a-In-Ti-O with an In:Ti atomic ratio of 5:1; r²SCAN (remark: a learned potential made the glass; not checked against measurements); mean In–O bond length, d(In–O) 2.187 Å; mean Ti–O bond length, d(Ti–O) 1.956 Å; mean In coordination number 5.64; mean Ti coordination number 5.32; mean O coordination number 3.53
non-crystalline In-Ga-Zn oxide with In, Ga and Zn in a 1:1:2 molar ratio; r²SCAN (remark: a learned potential made the glass); mean In–O bond length, d(In–O) 2.174 Å; mean Ga–O bond length, d(Ga–O) 1.871 Å; mean Zn–O bond length, d(Zn–O) 2.006 Å; mean In coordination number 5.43; mean Ga coordination number 4.15; mean Zn coordination number 4.14
a-In-Sc-O with an In:Sc atomic ratio of 5:1; r²SCAN (remark: a learned potential made the glass; not checked against measurements); mean In–O bond length, d(In–O) 2.192 Å; mean Sc–O bond length, d(Sc–O) 2.135 Å; mean In coordination number 5.66; mean Sc coordination number 5.75; mean O coordination number 3.78